Simulation summary

[DFT (r2SCAN)] Sr3Au4In2 in C2/m: shear modulus = 15.0 GPa, E = 41.0 GPa, Poisson's ratio = 0.37, D_calc = 8.88 g/cm^3, B = 50.0 GPa, Ranganathan–Ostoja-Starzewski anisotropy index = 1.9
[DFT (r2SCAN)] Sn₂Sr₃ in P4₃2₁2: shear modulus = 18.3 GPa, E = 46.1 GPa, Poisson's ratio = 0.26, D_calc = 4.70 g/cm^3, B = 31.9 GPa, Ranganathan–Ostoja-Starzewski anisotropy index = 0.71
[DFT (r2SCAN)] CoRhGa2 in P4/mmm: shear modulus = 82.1 GPa, E = 216 GPa, Poisson's ratio = 0.31, D_calc = 9.88 g/cm^3, B = 192 GPa, Ranganathan–Ostoja-Starzewski anisotropy index = 0.41
[r2SCAN+rVV10] Sr₂Te₆Y₃ in C2/m: shear modulus = 24.7 GPa, E = 61.2 GPa, Poisson's ratio = 0.24, D_calc = 5.26 g/cm^3, B = 39.3 GPa, Ranganathan–Ostoja-Starzewski anisotropy index = 1.1
[DFT (r2SCAN)] Ge₂Ho₂Mg in P4/mbm: shear modulus = 63.8 GPa, E = 152 GPa, Poisson's ratio = 0.19, D_calc = 7.59 g/cm^3, B = 81.0 GPa, Ranganathan–Ostoja-Starzewski anisotropy index = 0.35
[r2SCAN+U] InMnO₆Ta in P4₂nm: shear modulus = 101 GPa, E = 264 GPa, Poisson's ratio = 0.30, D_calc = 7.35 g/cm^3, B = 220 GPa, Ranganathan–Ostoja-Starzewski anisotropy index = 1.4
[DFT (r2SCAN)] Mg2CoB6 in Pbam: shear modulus = 155 GPa, E = 366 GPa, Poisson's ratio = 0.18, D_calc = 3.66 g/cm^3, B = 185 GPa, Ranganathan–Ostoja-Starzewski anisotropy index = 0.44
[DFT (r2SCAN)] CrFeGaTi in F4̄3m: shear modulus = 99.6 GPa, E = 243 GPa, Poisson's ratio = 0.22, D_calc = 7.10 g/cm^3, B = 143 GPa, Ranganathan–Ostoja-Starzewski anisotropy index = 0.38
[DFT (r2SCAN)] GaN₂SY₄ in P6̄m2: shear modulus = 66.8 GPa, E = 166 GPa, Poisson's ratio = 0.25, D_calc = 5.35 g/cm^3, B = 109 GPa, Ranganathan–Ostoja-Starzewski anisotropy index = 0.04
[DFT (r2SCAN)] Al₅Co₂Ta in I4/mmm: shear modulus = 117 GPa, E = 283 GPa, Poisson's ratio = 0.21, D_calc = 6.68 g/cm^3, B = 161 GPa, Ranganathan–Ostoja-Starzewski anisotropy index = 0.11
[DFT (r2SCAN)] Na₂Zn(SO₄)₂·4H₂O in P2₁/c: shear modulus = 21.9 GPa, E = 55.3 GPa, Poisson's ratio = 0.27, D_calc = 2.55 g/cm^3, B = 39.2 GPa, Ranganathan–Ostoja-Starzewski anisotropy index = 0.29
[DFT (r2SCAN)] FeIrZr₂ in Fm3̄m: shear modulus = 61.3 GPa, E = 164 GPa, Poisson's ratio = 0.34, D_calc = 10.4 g/cm^3, B = 168 GPa, Ranganathan–Ostoja-Starzewski anisotropy index = 0.09
[DFT (r2SCAN)] Ti4GaSn in P-6m2: shear modulus = 69.5 GPa, E = 175 GPa, Poisson's ratio = 0.26, D_calc = 6.12 g/cm^3, B = 119 GPa, Ranganathan–Ostoja-Starzewski anisotropy index = 0.31
[DFT (r2SCAN)] Ca₇F₃KO₁₂Si₃ in P31c: shear modulus = 53.6 GPa, E = 135 GPa, Poisson's ratio = 0.26, D_calc = 3.25 g/cm^3, B = 92.1 GPa, Ranganathan–Ostoja-Starzewski anisotropy index = 0.05
[r2SCAN+rVV10] C₁₂H₁₂CdO₆ in C2/c: shear modulus = 7.8 GPa, E = 20.4 GPa, Poisson's ratio = 0.30, D_calc = 2.07 g/cm^3, B = 15.6 GPa, Ranganathan–Ostoja-Starzewski anisotropy index = 2.0
[DFT (r2SCAN)] CuMnZn₂ in Fm3̄m: shear modulus = 37.3 GPa, E = 101 GPa, Poisson's ratio = 0.35, D_calc = 7.81 g/cm^3, B = 114 GPa, Ranganathan–Ostoja-Starzewski anisotropy index = 15
[DFT (r2SCAN)] Au₂Ti₃ in I4/mmm: shear modulus = 54.4 GPa, E = 144 GPa, Poisson's ratio = 0.33, D_calc = 10.4 g/cm^3, B = 140 GPa, Ranganathan–Ostoja-Starzewski anisotropy index = 1.3
[r2SCAN+rVV10] AgBa₂GaN in P2₁/m: shear modulus = 12.2 GPa, E = 32.4 GPa, Poisson's ratio = 0.33, D_calc = 5.71 g/cm^3, B = 28.8 GPa, Ranganathan–Ostoja-Starzewski anisotropy index = 0.97
[DFT (r2SCAN)] RbEu(SO4)2 in C2/c: shear modulus = 18.2 GPa, E = 46.2 GPa, Poisson's ratio = 0.27, D_calc = 4.20 g/cm^3, B = 31.8 GPa, Ranganathan–Ostoja-Starzewski anisotropy index = 1.4
[DFT (r2SCAN)] Y2Sc2Ge2C in I4/mmm: shear modulus = 70.6 GPa, E = 169 GPa, Poisson's ratio = 0.19, D_calc = 4.86 g/cm^3, B = 91.5 GPa, Ranganathan–Ostoja-Starzewski anisotropy index = 0.22
[r2SCAN+rVV10] AgBaErSe₃ in Cmcm: shear modulus = 28.1 GPa, E = 71.5 GPa, Poisson's ratio = 0.27, D_calc = 6.84 g/cm^3, B = 52.0 GPa, Ranganathan–Ostoja-Starzewski anisotropy index = 0.53
[DFT (r2SCAN)] Ga₂MnPt₂Ti in P3̄m1: shear modulus = 55.8 GPa, E = 150 GPa, Poisson's ratio = 0.34, D_calc = 11.6 g/cm^3, B = 153 GPa, Ranganathan–Ostoja-Starzewski anisotropy index = 0.76
[DFT (r2SCAN)] Sc2ZnAl3 in P63/mmc: shear modulus = 68.3 GPa, E = 164 GPa, Poisson's ratio = 0.20, D_calc = 3.72 g/cm^3, B = 92.5 GPa, Ranganathan–Ostoja-Starzewski anisotropy index = 0.03
[DFT (r2SCAN)] MoRuP in Pnma: shear modulus = 124 GPa, E = 324 GPa, Poisson's ratio = 0.31, D_calc = 9.36 g/cm^3, B = 276 GPa, Ranganathan–Ostoja-Starzewski anisotropy index = 0.29
[DFT (r2SCAN)] PtSc₆Zn₅ in Cmmm: shear modulus = 50.9 GPa, E = 129 GPa, Poisson's ratio = 0.26, D_calc = 6.00 g/cm^3, B = 91.2 GPa, Ranganathan–Ostoja-Starzewski anisotropy index = 1.1
[DFT (r2SCAN)] CoLa₆Rh in R3̄: shear modulus = 12.1 GPa, E = 32.4 GPa, Poisson's ratio = 0.34, D_calc = 6.09 g/cm^3, B = 33.9 GPa, Ranganathan–Ostoja-Starzewski anisotropy index = 0.75
[DFT (r2SCAN)] Ge₂InPt₇ in I4/mmm: shear modulus = 57.4 GPa, E = 158 GPa, Poisson's ratio = 0.37, D_calc = 16.5 g/cm^3, B = 208 GPa, Ranganathan–Ostoja-Starzewski anisotropy index = 0.42
[DFT (r2SCAN)] MgAg3Au2 in R32: shear modulus = 30.5 GPa, E = 83.7 GPa, Poisson's ratio = 0.37, D_calc = 11.8 g/cm^3, B = 109 GPa, Ranganathan–Ostoja-Starzewski anisotropy index = 0.54
[DFT (r2SCAN)] Au₄La₅Zn in P4/mmm: shear modulus = 21.5 GPa, E = 58.1 GPa, Poisson's ratio = 0.35, D_calc = 9.61 g/cm^3, B = 65.6 GPa, Ranganathan–Ostoja-Starzewski anisotropy index = 0.02
[DFT (r2SCAN)] BiSc₄Se₂ in Cmcm: shear modulus = 33.7 GPa, E = 88.3 GPa, Poisson's ratio = 0.31, D_calc = 5.71 g/cm^3, B = 77.8 GPa, Ranganathan–Ostoja-Starzewski anisotropy index = 0.74
[DFT (r2SCAN)] monoclinic Cu₂S₃Si in Cc: shear modulus = 38.4 GPa, E = 100 GPa, Poisson's ratio = 0.31, D_calc = 3.99 g/cm^3, B = 86.7 GPa, Ranganathan–Ostoja-Starzewski anisotropy index = 0.23 [experimental value: density 3.9 g/cm³ (monoclinic, low-temperature modification, experimental density)]
[DFT (r2SCAN)] Al₄Cu₃PdY₂ in P4̄m2: shear modulus = 42.7 GPa, E = 113 GPa, Poisson's ratio = 0.32, D_calc = 5.57 g/cm^3, B = 104 GPa, Ranganathan–Ostoja-Starzewski anisotropy index = 0.42